First-principles data

CrPCl in P3m1 / rev-vdW-DF2 / CBM effective mass 1.10 m_0
LiMnIrO4 (lithium manganese iridium oxide) in Imma, orthorhombic / DFT (r2SCAN) / maximum spin magnetic moment on a single atom 3.810 μ_B
Ag-Cd-Pb compound Ag2CdPb in Fm-3m, cubic / DFT (PBE) (remark: without LO-TO splitting) / highest phonon wavenumber at q = 0 (without LO–TO splitting) 87 cm-1
Ga2PN in P-4m2, tetragonal, at 2 GPa / PET-MAD-S 1.6 (machine-learned potential) (remark: without LO-TO splitting) / highest phonon wavenumber at q = 0 (without LO–TO splitting) 523 cm-1